Computed values

C2HN3 [Cmc21], at 600 K by DFT-r2SCAN => lattice thermal conductivity within one 100 nm grain (a) 28 W/(m K), lattice thermal conductivity within one 100 nm grain (b) 29 W/(m K), lattice thermal conductivity within one 100 nm grain (c) 36 W/(m K)
V4SrFr2O12 [P4/mmm], for T = 300 K by r2SCAN+U => lattice thermal conductivity within one 100 nm grain (a) 1.2 W/(m K), lattice thermal conductivity within one 100 nm grain (b) 1.2 W/(m K), lattice thermal conductivity within one 100 nm grain (c) 1.3 W/(m K)
PdNa2C2 [P-3m1], for T = 300 K by DFT-r2SCAN => lattice thermal conductivity within one 100 nm grain (a) 1.7 W/(m K), lattice thermal conductivity within one 100 nm grain (b) 1.7 W/(m K)
GeVO4 [I-4], for T = 600 K by r2SCAN+U => lattice thermal conductivity within one 100 nm grain (a) 2.3 W/(m K), lattice thermal conductivity within one 100 nm grain (b) 2.3 W/(m K), lattice thermal conductivity within one 100 nm grain (c) 1.7 W/(m K)
RbAuSe2O8 [C2/m], for T = 300 K by DFT-r2SCAN => lattice thermal conductivity within one 100 nm grain (b) 2.7 W/(m K)
MoMgTeO6 [P2_12_12], for T = 300 K by r2SCAN+rVV10 => lattice thermal conductivity within one 100 nm grain (a) 3.0 W/(m K), lattice thermal conductivity within one 100 nm grain (b) 3.4 W/(m K), lattice thermal conductivity within one 100 nm grain (c) 1.0 W/(m K)
CsFeS2O8 [P-3], for T = 300 K by r2SCAN+U => lattice thermal conductivity within one 100 nm grain (a) 1.8 W/(m K), lattice thermal conductivity within one 100 nm grain (b) 1.8 W/(m K)
AlKH4P4O14 [P-1], for T = 300 K by r2SCAN+rVV10 => lattice thermal conductivity within one 100 nm grain (a) 2.6 W/(m K), lattice thermal conductivity within one 100 nm grain (b) 1.8 W/(m K), lattice thermal conductivity within one 100 nm grain (c) 2.3 W/(m K)